[RPBE] Pt₄Mn (#87), (121)-oriented surface: adsorption energy of H by RPBE = -0.40 eV